Simulation summary

Formula, Symmetry, Case, Method, Conduction-band effective mass [m0]
YSc₂AlN₄, "I4̄m2, no. 119", "(001)-plane biaxial strain: +1.5%, cell clamped out of plane", DFT-PBEsol, 0.23
ordered AlTe₀.₅Se₀.₅, -, two-dimensional crystal, DFT-r2SCAN, 0.43